Relaxed structures from a DFT study of these cases:
- a Si vacancy with added H near the interface of SiO2 on the polar faces of 4H-SiC
- a Si vacancy near the interface of SiO2 on the polar faces of 4H-SiC

They can include metastable forms and reference structures, such as a clean host or a free molecule. Learned potentials proposed many of the starting structures, and made any amorphous part.

A periodic cell (C91H9O63Si119, charge +3), relaxed in r2SCAN:
282
Lattice="11.0972 0 0 -0.4268 11.089 0 -0.8096 0.6209 25.9901" pbc="T T T"
C 4.063 4.629 0.505
C 4.931 1.629 0.644
C 3.159 7.622 0.605
C 7.954 1.038 0.737
C 0.966 5.299 0.721
C 6.153 6.863 0.696
C 8.278 9.022 0.711
C 10.847 0.111 0.758
C 1.883 2.382 0.758
C 10.007 3.048 0.78
C 7.029 3.889 0.78
C 9.178 6.064 0.814
C 0.179 8.288 0.8
C 5.297 9.814 0.783
C 2.313 10.56 0.752
Si 3.625 2.896 1.225
Si 2.75 5.851 1.152
Si 6.591 2.174 1.343
Si 5.736 5.131 1.288
Si 7.849 7.318 1.349
Si 4.868 8.083 1.317
Si 1.892 8.818 1.327
Si 7.029 10.319 1.259
Si 1.455 0.662 1.37
Si 0.6 3.578 1.372
Si 8.734 4.316 1.385
Si -0.229 6.585 1.427
Si 9.982 9.499 1.372
Si 4.028 11.041 1.354
Si 9.629 1.363 1.487
C 2.748 5.848 3.122
C 6.591 2.155 3.239
C 3.618 2.902 3.164
C 5.727 5.116 3.199
C 7.872 7.321 3.239
C 4.873 8.075 3.214
C 1.902 8.809 3.228
C 7.031 10.314 3.192
C 4.031 11.04 3.243
C 1.465 0.673 3.26
C 9.598 1.391 3.331
C 0.615 3.614 3.261
C 8.733 4.36 3.266
C -0.224 6.576 3.289
C 9.999 9.525 3.262
Si 6.168 0.433 3.85
Si 3.181 1.185 3.845
Si 5.307 3.392 3.834
Si 2.338 4.132 3.808
Si 7.436 5.598 3.848
Si 4.445 6.345 3.812
Si 1.495 7.077 3.838
Si 6.588 8.575 3.824
Si 0.207 1.901 3.91
Si 8.296 2.636 3.881
Si 10.443 4.849 3.882
Si 9.58 7.809 3.879
Si 3.603 9.311 3.852
Si 0.617 10.031 3.87
Si 8.724 10.755 3.888
C 2.341 4.138 5.738
C 4.452 6.352 5.733
C 6.589 8.573 5.741
C 6.169 0.427 5.759
C 3.18 1.186 5.762
C 0.197 1.909 5.8
C 8.295 2.64 5.776
C 5.312 3.391 5.752
C 10.441 4.86 5.776
C 7.442 5.604 5.756
C 1.493 7.083 5.75
C 9.584 7.816 5.778
C 3.606 9.313 5.762
C 0.62 10.039 5.782
C 8.724 10.764 5.784
Si 1.478 0.682 6.391
Si 9.576 1.406 6.377
Si 6.586 2.148 6.368
Si 3.61 2.907 6.374
Si 0.639 3.642 6.373
Si 8.727 4.369 6.364
Si 5.728 5.122 6.352
Si 2.761 5.856 6.373
Si -0.214 6.588 6.36
Si 7.865 7.337 6.351
Si 4.882 8.076 6.355
Si 1.906 8.808 6.377
Si 10.008 9.541 6.389
Si 7.016 10.288 6.38
Si 4.032 11.04 6.371
C 1.473 0.691 8.3
C 9.573 1.406 8.271
C 6.583 2.143 8.276
C 3.612 2.91 8.295
C 0.644 3.65 8.273
C 8.733 4.368 8.265
C 5.729 5.13 8.262
C 2.76 5.864 8.297
C -0.208 6.598 8.258
C 7.868 7.344 8.256
C 4.888 8.081 8.274
C 1.907 8.813 8.291
C 10.008 9.55 8.302
C 7.016 10.294 8.299
C 4.028 11.043 8.287
Si 10.044 3.119 8.848
Si 6.994 3.875 8.837
Si 9.175 6.12 8.813
Si 7.873 0.931 8.912
Si 4.879 1.676 8.921
Si 1.909 2.423 8.917
Si 4.033 4.633 8.915
Si 1.057 5.368 8.916
Si 6.166 6.851 8.875
Si 3.191 7.588 8.913
Si 0.199 8.316 8.896
Si 8.294 9.06 8.893
Si 5.301 9.808 8.888
Si 2.324 10.544 8.899
Si -0.667 11.285 8.901
C 10.058 3.104 10.728
C 6.987 3.874 10.711
C 9.181 6.122 10.684
C 1.908 2.439 10.844
C 4.043 4.65 10.849
C 6.179 6.865 10.823
C 0.193 8.317 10.811
C 5.29 9.827 10.803
C 2.311 10.554 10.804
C -0.678 11.293 10.815
C 7.87 0.929 10.872
C 4.875 1.687 10.875
C 1.061 5.376 10.862
C 3.208 7.607 10.853
C 8.283 9.053 10.853
Si 8.743 4.354 11.102
Si 7.909 7.291 11.302
Si 1.461 0.707 11.398
Si 6.596 2.189 11.443
Si 5.772 5.124 11.39
Si -0.249 6.593 11.416
Si 4.917 8.129 11.44
Si 1.897 8.833 11.416
Si 10.018 9.564 11.39
Si 6.97 10.286 11.425
Si 3.998 11.039 11.434
Si 9.586 1.44 11.46
Si 3.598 2.943 11.491
Si 0.609 3.648 11.466
Si 2.779 5.889 11.485
C 8.765 4.325 12.837
O 8.079 7.084 13.113
C 1.444 0.71 13.27
C 5.853 5.17 13.294
C 1.868 8.837 13.306
C 9.967 9.57 13.273
C 6.611 2.216 13.423
C 0.573 3.661 13.439
C 2.829 5.949 13.417
C -0.306 6.576 13.369
C 5.056 8.234 13.436
C 6.861 10.217 13.4
C 3.969 11.039 13.373
C 9.558 1.452 13.5
C 3.583 2.982 13.476
Si 7.664 5.385 13.783
Si 6.064 0.509 13.915
Si 3.12 1.212 13.91
Si 8.36 2.892 13.918
Si 10.215 4.813 13.882
Si 1.424 7.126 13.948
Si 9.53 7.842 13.88
Si 0.6 10.083 13.9
Si 0.229 1.907 14.035
Si 5.339 3.482 13.998
Si 4.629 6.414 14
C 6.267 8.943 13.976
Si 3.517 9.297 14.049
Si 8.673 10.774 13.957
Si 2.262 4.258 14.081
O 6.775 8.478 15.092
C 8.723 4.493 15.18
H 1.237 7.245 15.392
O 0.665 10.248 15.547
O 3.061 0.98 15.573
O 5.519 3.677 15.623
O 4.867 6.237 15.611
O 8.601 10.367 15.556
O 5.688 0.543 15.655
O 0.539 1.711 15.68
O 1.999 4.503 15.692
Si 8.397 8.757 15.732
O 3.38 8.973 15.662
H 4.68 0.656 15.759
Si 1.591 0.56 16.248
H 8.672 4.561 16.265
Si 5.213 4.965 16.579
Si 2.406 5.142 17.143
O 2.453 6.759 17.081
Si 3.088 8.249 17.135
O 7.52 1.667 17.226
O 8.641 8.335 17.217
Si 6.287 0.662 17.277
H -0.539 1.851 17.293
O 3.899 4.606 17.43
O 6.221 10.228 17.638
O 6.313 5.305 17.697
O 1.781 0.456 17.827
O 4.534 8.176 17.84
O 4.959 1.26 17.949
O 10.04 1.397 17.968
O 2.069 9.116 18.024
Si 8.633 2.036 18.394
O 1.518 4.574 18.359
O 8.725 3.645 18.522
Si 5.668 9.013 18.613
O 9.005 6.279 18.675
Si 8.431 7.78 18.736
O 6.839 7.971 18.977
Si 1.559 10.351 18.952
O 3.034 2.595 19.241
Si 4.583 2.182 19.27
O 5.559 3.432 19.342
Si 5.929 5.002 19.298
Si 8.739 4.928 19.527
O 8.09 1.308 19.729
Si 1.91 3.67 19.677
O 0.143 10.159 19.654
H 4.866 5.868 19.795
O 9.205 8.617 19.834
O 5.091 9.729 19.907
O 2.643 10.591 20.136
O 0.572 2.909 20.173
O 7.274 5.146 20.175
O 4.933 1.23 20.506
O 9.837 4.729 20.668
Si -0.986 9.643 20.689
Si 4.154 10.756 20.726
O 2.466 4.583 20.908
O 9.157 10.821 21.238
Si 8.634 1.041 21.252
Si -0.47 3.462 21.308
O 9.556 2.315 21.65
O 1.029 6.586 21.747
O -0.279 8.891 21.92
O 7.336 0.871 22.204
Si 1.655 5.162 22.208
O 4.587 10.532 22.256
O 0.447 4.081 22.507
Si 0.183 7.572 22.716
Si 5.628 11.474 23.104
O 9.948 6.761 23.187
O 2.521 5.463 23.535
O 5.178 1.521 23.797
O 1.141 7.934 23.975
O 8.819 4.451 24.093
O 4.162 3.693 24.23
O 9.736 2.022 24.302
O 5.079 5.994 24.306
O 3.93 8.183 24.257
O 6.673 8.251 24.272
O 2.383 10.126 24.323
O 8.719 10.357 24.331
O -0.005 11.244 24.319
O 2.607 1.602 24.369
O 6.18 10.669 24.369
Si 9.572 5.868 24.474
Si 3.696 5.16 24.616
Si 4.074 2.195 24.744
Si 2.43 8.564 24.736
Si 5.315 7.517 24.813
Si 7.332 9.655 24.85
Si 1.493 11.328 24.896
Si 9.628 11.623 24.88
Si 8.78 3.116 25.041
O 7.42 2.147 25.328
O -0.103 5.674 25.28
O 8.535 6.761 25.354
H 0.993 3.014 25.652
H 6.252 4.499 25.675
H -0.654 8.863 25.694
H 4.449 10.447 25.68

A periodic cell (C91H9O63Si119, charge +3), relaxed in r2SCAN:
282
Lattice="11.0972 0 0 -0.4268 11.089 0 -0.8096 0.6209 25.9901" pbc="T T T"
C 4.056 4.635 0.507
C 4.921 1.636 0.65
C 3.154 7.624 0.606
C 7.949 1.04 0.738
C 0.962 5.301 0.723
C 6.148 6.867 0.697
C 8.271 9.025 0.709
C 10.842 0.113 0.76
C 1.878 2.385 0.759
C 10.002 3.051 0.782
C 7.024 3.892 0.779
C 9.174 6.066 0.812
C 0.174 8.29 0.799
C 5.291 9.817 0.783
C 2.308 10.562 0.752
Si 3.617 2.901 1.228
Si 2.744 5.854 1.155
Si 6.586 2.177 1.343
Si 5.731 5.134 1.288
Si 7.845 7.321 1.347
Si 4.863 8.086 1.317
Si 1.886 8.82 1.328
Si 7.023 10.321 1.26
Si 1.45 0.664 1.37
Si 0.595 3.58 1.373
Si 8.729 4.318 1.384
Si -0.234 6.587 1.426
Si 9.976 9.501 1.372
Si 4.022 11.045 1.355
Si 9.624 1.365 1.488
C 2.743 5.85 3.123
C 6.586 2.157 3.239
C 3.612 2.905 3.166
C 5.721 5.118 3.198
C 7.868 7.323 3.238
C 4.868 8.076 3.213
C 1.897 8.811 3.228
C 7.025 10.316 3.192
C 4.025 11.042 3.243
C 1.46 0.675 3.26
C 9.593 1.393 3.331
C 0.61 3.615 3.262
C 8.728 4.361 3.265
C -0.229 6.577 3.289
C 9.994 9.526 3.261
Si 6.163 0.435 3.849
Si 3.175 1.187 3.845
Si 5.302 3.394 3.834
Si 2.332 4.134 3.809
Si 7.431 5.599 3.846
Si 4.44 6.347 3.811
Si 1.49 7.079 3.838
Si 6.583 8.576 3.822
Si 0.202 1.903 3.91
Si 8.291 2.638 3.88
Si 10.438 4.85 3.882
Si 9.575 7.81 3.878
Si 3.598 9.313 3.851
Si 0.612 10.033 3.869
Si 8.719 10.756 3.887
C 2.335 4.139 5.738
C 4.447 6.352 5.732
C 6.584 8.574 5.739
C 6.164 0.428 5.758
C 3.175 1.187 5.761
C 0.192 1.91 5.8
C 8.291 2.641 5.774
C 5.307 3.392 5.751
C 10.436 4.86 5.775
C 7.436 5.604 5.754
C 1.488 7.085 5.75
C 9.58 7.817 5.776
C 3.601 9.315 5.761
C 0.615 10.041 5.78
C 8.719 10.765 5.782
Si 7.86 7.337 6.348
Si 1.473 0.683 6.39
Si 9.571 1.406 6.375
Si 6.581 2.149 6.367
Si 3.604 2.908 6.374
Si 0.634 3.643 6.373
Si 8.723 4.369 6.362
Si 5.723 5.123 6.352
Si 2.756 5.857 6.372
Si -0.219 6.589 6.359
Si 4.878 8.076 6.353
Si 1.902 8.809 6.376
Si 10.004 9.542 6.387
Si 7.011 10.289 6.378
Si 4.027 11.041 6.37
C 1.469 0.692 8.299
C 9.568 1.405 8.269
C 6.578 2.144 8.273
C 3.606 2.91 8.294
C 0.64 3.649 8.273
C 8.728 4.369 8.263
C 5.723 5.13 8.261
C 2.755 5.863 8.298
C -0.212 6.598 8.256
C 7.863 7.343 8.252
C 4.883 8.08 8.272
C 1.903 8.815 8.289
C 10.005 9.55 8.298
C 7.011 10.294 8.294
C 4.023 11.045 8.285
Si 10.039 3.118 8.846
Si 6.99 3.876 8.835
Si 9.171 6.12 8.811
Si 7.867 0.931 8.909
Si 4.875 1.679 8.92
Si 1.905 2.423 8.919
Si 4.028 4.631 8.916
Si 1.051 5.367 8.914
Si 6.162 6.851 8.871
Si 3.186 7.587 8.908
Si 0.195 8.316 8.893
Si 8.291 9.059 8.887
Si 5.296 9.809 8.883
Si 2.319 10.546 8.898
Si -0.671 11.285 8.899
C 10.053 3.103 10.725
C 6.983 3.874 10.708
C 9.178 6.121 10.682
C 1.903 2.437 10.848
C 6.175 6.864 10.823
C 0.19 8.316 10.81
C 8.282 9.05 10.836
C 5.283 9.826 10.796
C 2.309 10.556 10.805
C -0.681 11.292 10.812
C 7.863 0.927 10.864
C 4.871 1.692 10.87
C 4.037 4.645 10.853
C 1.055 5.375 10.86
C 3.201 7.604 10.85
Si 8.738 4.353 11.099
Si 7.907 7.292 11.298
Si 1.455 0.706 11.404
Si 6.592 2.189 11.447
Si 5.768 5.121 11.389
Si -0.253 6.591 11.415
Si 4.91 8.126 11.425
Si 1.892 8.834 11.407
Si 10.011 9.563 11.382
Si 6.969 10.279 11.413
Si 3.999 11.05 11.428
Si 9.577 1.436 11.453
Si 3.592 2.936 11.503
Si 0.603 3.646 11.464
Si 2.773 5.884 11.479
C 8.763 4.327 12.834
O 8.076 7.085 13.11
C 1.441 0.707 13.277
C 5.848 5.17 13.293
C 1.87 8.84 13.317
C 9.962 9.564 13.263
C 6.607 2.217 13.409
C 0.567 3.661 13.437
C 2.823 5.944 13.409
C -0.308 6.578 13.374
C 5.036 8.244 13.443
C 6.88 10.191 13.353
C 3.983 11.061 13.366
C 9.547 1.449 13.483
C 3.578 2.971 13.504
Si 7.661 5.383 13.782
Si 8.348 2.888 13.909
Si 10.209 4.81 13.882
Si 1.425 7.119 13.939
Si 9.522 7.842 13.882
Si 3.542 9.339 13.926
Si 0.577 10.086 13.902
Si 8.664 10.769 13.944
Si 6.091 0.505 13.977
Si 3.123 1.194 13.961
Si 0.211 1.906 14.02
Si 5.341 3.473 14.005
Si 4.622 6.409 13.985
C 6.283 8.963 13.96
Si 2.256 4.251 14.079
O 6.768 8.498 15.085
C 8.719 4.49 15.178
H 1.267 7.259 15.386
O 8.607 10.371 15.546
O 5.998 0.39 15.581
O 2.971 0.893 15.593
O 5.531 3.709 15.623
O 4.836 6.265 15.604
O 0.589 10.23 15.557
O 0.467 1.718 15.676
O 1.979 4.526 15.69
Si 8.389 8.768 15.737
O 3.35 9.206 15.754
H 3.268 10.152 16.026
Si 1.494 0.561 16.251
H 8.667 4.555 16.262
Si 5.216 4.994 16.57
Si 2.395 5.133 17.143
O 2.419 6.776 17.097
Si 6.266 0.66 17.156
O 8.601 8.347 17.228
O 7.483 1.697 17.279
H 10.495 1.859 17.285
Si 3.062 8.221 17.293
O 3.896 4.64 17.42
O 6.308 5.358 17.688
O 1.702 0.454 17.832
O 4.912 1.281 17.8
O 4.556 8.163 17.823
O 6.184 10.27 17.75
O 10.014 1.403 17.984
O 2.076 9.152 18.114
Si 8.602 2.046 18.413
O 1.523 4.576 18.368
O 8.734 3.66 18.518
O 8.998 6.296 18.693
Si 5.658 9.03 18.659
Si 8.411 7.792 18.752
O 6.823 7.982 19.021
Si 1.512 10.418 19.007
Si 4.608 2.162 19.152
O 3.058 2.596 19.228
O 5.579 3.419 19.252
Si 5.935 4.99 19.281
Si 8.743 4.931 19.53
Si 1.936 3.664 19.683
O 0.103 10.185 19.693
O 8.1 1.345 19.774
H 4.863 5.831 19.802
O 9.188 8.632 19.847
O 4.948 9.61 19.956
O 0.599 2.907 20.185
O 7.271 5.131 20.173
O 2.592 10.691 20.177
O 5.017 1.195 20.365
O 9.847 4.728 20.666
Si 10.074 9.653 20.724
Si 4.134 10.779 20.716
O 2.483 4.596 20.904
Si 8.637 1.07 21.284
Si -0.45 3.469 21.312
O 9.123 10.822 21.285
O 9.592 2.32 21.681
O 1.033 6.603 21.737
O -0.299 8.893 21.939
O 7.338 0.924 22.24
Si 1.668 5.181 22.201
O 4.566 10.615 22.251
O 0.465 4.099 22.506
Si 0.179 7.571 22.719
Si 5.627 11.512 23.118
O 9.949 6.75 23.184
O 2.526 5.498 23.528
O 5.188 1.553 23.831
O 1.135 7.934 23.979
O 8.816 4.449 24.095
O 4.123 3.701 24.227
O 9.743 2.026 24.31
O 5.079 5.993 24.312
O 3.927 8.182 24.256
O 6.671 8.252 24.273
O 2.379 10.124 24.323
O 8.708 10.366 24.332
O -0.011 11.237 24.321
O 2.602 1.597 24.369
O 6.164 10.663 24.361
Si 9.57 5.864 24.475
Si 3.686 5.173 24.617
Si 2.426 8.562 24.737
Si 4.059 2.207 24.756
Si 5.313 7.519 24.814
Si 7.322 9.66 24.848
Si 1.488 11.324 24.896
Si 9.624 11.624 24.883
Si 8.78 3.116 25.044
O 7.424 2.142 25.329
O -0.104 5.672 25.282
O 8.534 6.762 25.353
H 0.988 3.017 25.653
H 6.248 4.501 25.674
H -0.659 8.864 25.693
H 4.444 10.451 25.681

A periodic cell (C91H9O63Si119, charge +3), relaxed in r2SCAN:
282
Lattice="11.0972 0 0 -0.4268 11.089 0 -0.8096 0.6209 25.9901" pbc="T T T"
C 4.06 4.64 0.503
C 4.929 1.639 0.644
C 3.157 7.629 0.604
C 7.952 1.046 0.737
C 0.966 5.307 0.721
C 6.152 6.872 0.694
C 8.274 9.033 0.705
C 2.312 10.568 0.749
C 10.847 0.12 0.757
C 1.882 2.39 0.755
C 10.006 3.057 0.779
C 7.027 3.898 0.778
C 9.177 6.073 0.809
C 0.177 8.296 0.796
C 5.296 9.823 0.777
Si 3.623 2.905 1.224
Si 2.748 5.86 1.154
Si 6.59 2.183 1.344
Si 5.735 5.14 1.288
Si 7.848 7.328 1.345
Si 4.867 8.092 1.315
Si 1.889 8.826 1.326
Si 7.026 10.328 1.26
Si 1.455 0.669 1.369
Si 0.599 3.585 1.373
Si 8.732 4.324 1.383
Si -0.231 6.593 1.425
Si 9.979 9.508 1.37
Si 4.027 11.05 1.353
Si 9.628 1.371 1.488
C 2.744 5.856 3.121
C 6.587 2.164 3.238
C 3.614 2.911 3.162
C 5.723 5.124 3.196
C 7.869 7.33 3.235
C 4.869 8.083 3.211
C 1.899 8.817 3.226
C 7.027 10.323 3.19
C 4.027 11.048 3.24
C 1.462 0.681 3.258
C 9.595 1.4 3.33
C 0.612 3.621 3.26
C 8.73 4.368 3.263
C -0.228 6.584 3.286
C 9.995 9.533 3.259
Si 6.164 0.442 3.849
Si 3.177 1.193 3.844
Si 5.303 3.401 3.834
Si 2.334 4.14 3.808
Si 7.432 5.606 3.845
Si 4.441 6.354 3.811
Si 1.491 7.085 3.837
Si 6.583 8.583 3.822
Si 0.204 1.909 3.91
Si 8.292 2.645 3.88
Si 10.439 4.857 3.881
Si 9.576 7.817 3.877
Si 3.599 9.319 3.851
Si 0.613 10.039 3.868
Si 8.72 10.763 3.887
C 2.335 4.146 5.737
C 4.446 6.36 5.731
C 1.488 7.093 5.749
C 6.583 8.581 5.738
C 6.162 0.435 5.757
C 3.174 1.194 5.76
C 0.192 1.917 5.799
C 8.29 2.648 5.773
C 5.306 3.399 5.75
C 10.436 4.867 5.773
C 7.436 5.612 5.752
C 9.579 7.824 5.774
C 3.6 9.322 5.76
C 0.615 10.048 5.779
C 8.718 10.772 5.781
Si 7.859 7.344 6.348
Si 1.473 0.69 6.391
Si 9.57 1.413 6.375
Si 6.579 2.156 6.367
Si 3.604 2.915 6.375
Si 0.633 3.65 6.373
Si 8.722 4.377 6.361
Si 5.722 5.13 6.351
Si 2.755 5.865 6.373
Si -0.22 6.596 6.359
Si 4.876 8.084 6.354
Si 1.901 8.817 6.378
Si 10.004 9.55 6.387
Si 7.009 10.295 6.378
Si 4.025 11.048 6.372
C 7.86 7.351 8.249
C 1.467 0.699 8.3
C 9.565 1.413 8.268
C 6.574 2.151 8.272
C 3.604 2.917 8.295
C 0.637 3.657 8.273
C 8.725 4.376 8.26
C 5.72 5.139 8.258
C 2.752 5.872 8.297
C -0.214 6.605 8.255
C 4.88 8.089 8.271
C 1.9 8.824 8.291
C 10.002 9.558 8.296
C 7.006 10.301 8.294
C 4.019 11.052 8.285
Si 10.035 3.127 8.844
Si 6.985 3.884 8.834
Si 9.167 6.128 8.809
Si 7.862 0.938 8.907
Si 4.87 1.683 8.925
Si 1.902 2.43 8.919
Si 4.025 4.64 8.916
Si 1.049 5.375 8.915
Si 6.158 6.86 8.872
Si 3.184 7.596 8.914
Si 0.193 8.324 8.894
Si 8.287 9.067 8.886
Si 5.29 9.818 8.889
Si 2.317 10.554 8.906
Si -0.674 11.292 8.899
C 10.047 3.111 10.724
C 6.978 3.882 10.705
C 9.173 6.129 10.679
C 4.033 4.657 10.849
C 6.169 6.875 10.818
C 0.187 8.324 10.807
C 8.278 9.058 10.835
C 5.274 9.837 10.8
C 2.302 10.566 10.815
C -0.686 11.3 10.815
C 7.856 0.934 10.86
C 4.864 1.694 10.874
C 1.899 2.446 10.851
C 1.051 5.383 10.864
C 3.198 7.614 10.852
Si 8.731 4.363 11.096
Si 7.9 7.3 11.294
Si 1.45 0.717 11.41
Si 9.566 1.444 11.439
Si 6.584 2.197 11.444
Si 5.764 5.133 11.387
Si -0.259 6.601 11.414
Si 4.906 8.139 11.442
Si 1.889 8.841 11.418
Si 10.008 9.568 11.381
Si 6.961 10.286 11.413
Si 3.592 2.949 11.499
Si 0.598 3.654 11.46
Si 2.772 5.897 11.485
Si 3.989 11.053 11.458
C 8.756 4.336 12.832
O 8.072 7.092 13.107
C 1.429 0.724 13.301
C 5.843 5.181 13.289
C 1.863 8.848 13.306
C 9.959 9.573 13.264
C 6.872 10.198 13.347
C 6.598 2.224 13.398
C 2.819 5.958 13.416
C -0.315 6.583 13.368
C 5.046 8.249 13.431
C 3.963 11.058 13.401
C 9.526 1.454 13.482
C 3.577 2.992 13.483
C 0.559 3.665 13.454
Si 7.651 5.397 13.774
Si 8.327 2.9 13.9
Si 10.198 4.825 13.882
Si 1.417 7.136 13.946
Si 9.518 7.848 13.878
C 6.272 8.961 13.95
Si 0.587 10.079 13.893
Si 8.648 10.767 13.935
Si 6.078 0.508 13.974
Si 3.126 1.227 13.962
Si 0.175 1.912 13.975
Si 5.339 3.485 13.996
Si 4.625 6.429 13.996
Si 2.263 4.265 14.079
Si 3.516 9.323 14.057
O 6.766 8.51 15.086
C 8.708 4.503 15.173
H 1.227 7.247 15.391
O 8.615 10.381 15.543
O 6.05 0.414 15.577
O 2.924 1.09 15.6
O 5.543 3.7 15.617
O 4.859 6.25 15.608
O 0.641 10.223 15.553
O 0.37 1.643 15.749
O 1.986 4.508 15.692
Si 8.378 8.774 15.727
O 3.335 8.979 15.659
Si 1.581 0.503 16.27
H 8.652 4.578 16.258
H -0.346 1.769 16.536
Si 5.222 4.979 16.572
Si 6.304 0.673 17.143
Si 2.412 5.157 17.132
O 2.437 6.774 17.096
Si 3.088 8.262 17.13
O 7.602 1.649 17.228
O 8.62 8.373 17.223
O 3.903 4.618 17.42
O 6.31 5.323 17.704
O 5.003 1.398 17.776
O 10.138 1.693 17.826
O 4.548 8.183 17.793
O 6.189 10.302 17.78
O 1.687 0.455 17.858
O 2.087 9.142 18.043
O 1.528 4.566 18.345
Si 8.621 2.109 18.384
H -0.263 1.893 18.482
O 8.678 3.704 18.561
Si 5.635 9.025 18.631
O 9.003 6.326 18.704
Si 8.401 7.819 18.741
O 6.814 7.982 18.985
Si 1.541 10.347 18.981
Si 4.624 2.185 19.159
O 3.054 2.575 19.221
Si 5.913 5.033 19.304
O 5.553 3.463 19.372
Si 8.716 4.987 19.563
O 8.234 1.314 19.721
Si 1.943 3.663 19.652
O 0.109 10.164 19.661
H 4.843 5.901 19.782
O 9.157 8.661 19.854
O 4.967 9.58 19.966
O 0.559 2.911 20.111
O 7.249 5.204 20.201
O 2.596 10.644 20.168
O 5.02 1.162 20.327
O 9.836 4.747 20.678
Si 10.096 9.641 20.718
Si 4.141 10.749 20.699
O 2.482 4.568 20.89
Si 8.67 1.057 21.276
Si -0.456 3.481 21.297
O 9.183 10.833 21.304
O 9.595 2.329 21.67
O 1.04 6.58 21.73
O -0.271 8.873 21.92
O 7.34 0.913 22.182
Si 1.684 5.165 22.192
O 4.565 10.617 22.241
O 0.486 4.069 22.479
Si 0.195 7.555 22.714
Si 5.634 11.514 23.093
O 9.959 6.744 23.178
O 2.536 5.478 23.518
O 5.205 1.562 23.807
O 1.151 7.921 23.97
O 8.823 4.452 24.09
O 4.147 3.704 24.23
O 9.736 2.028 24.301
O 5.084 6.001 24.307
O 3.933 8.19 24.254
O 6.674 8.261 24.271
O 2.374 10.124 24.317
O 8.722 10.366 24.33
O 6.186 10.679 24.337
O -0.003 11.256 24.315
O 2.621 1.598 24.361
Si 9.574 5.868 24.475
Si 3.698 5.173 24.617
Si 4.078 2.207 24.748
Si 2.431 8.565 24.735
Si 5.318 7.525 24.813
Si 7.33 9.668 24.844
Si 1.495 11.332 24.893
Si 9.63 11.63 24.882
Si 8.781 3.121 25.043
O 7.424 2.151 25.328
O -0.101 5.678 25.28
O 8.536 6.766 25.348
H 0.991 3.022 25.649
H 6.25 4.506 25.673
H -0.657 8.871 25.69
H 4.45 10.456 25.674
